| Compound | Symmetry | System | Theory | Remark | Enthalpy difference with respect to the P3m1 structure [meV per atom] |
|---|---|---|---|---|---|
| CuCo | P-6m2 | under 2 GPa | DFT (LDA) | doubtful: it includes the strain energy of another functional's geometry | 103.2 |